Computed values

gaseous Zn(dmp)2, name: bis(3-dimethylaminopropyl)zinc by ωB97M-V//ωB97X-D3(BJ) => C(2p) character of the hole left by vertical ionisation 79 %, H(1s) character of the hole left by vertical ionisation 8 %, C(2s) character of the hole left by vertical ionisation 7 %, hole-orbital weight outside the occupied free-atom shells (vertical ionization) 4 %, r_rms (ionized orbital, vertical ionization) 2.2 Å
carbon (space group Fd-3m), V(C)-Mg(C) complex, charge -1, spin 3/2, about C2h symmetry, nucleus: Mg with 6 C at 2.06 to 2.09 Å, part of the defect, 2.08 Å from the atom with the most spin by HSE06 (remark: the ground state is unsure; the isotropic part lacks core polarization) => smallest-magnitude principal value of the ²⁵Mg hyperfine tensor 5.83 MHz, intermediate-magnitude principal value of the ²⁵Mg hyperfine tensor 11.4 MHz, largest-magnitude ²⁵Mg A-tensor eigenvalue 11.9 MHz
reaction Ni(Me-amd)2* → Ni(Me-amd)* + Me-amd* on Al/Ni-terminated NiAl(110) precovered with 2.4 Me-amd per nm², 1.64 nm² cell, Me-amd: N,N'-dimethylacetamidinate by RPBE//rev-vdW-DF2 (remark: the barrier may be far too high, as the path may not begin at the reactant's lowest pose; the saddle has no imaginary mode on a rigid slab; any barrier to entering the layer is left out) => E_TS relative to the gas-phase reactant 3.50 eV
pyridine adsorbed on bare Ru(10-10), coverage 1.09 per nm², intact by r2SCAN+rVV10 (remark: this method missed its lab check) => adsorption energy, negative when adsorption is favourable -3.25 eV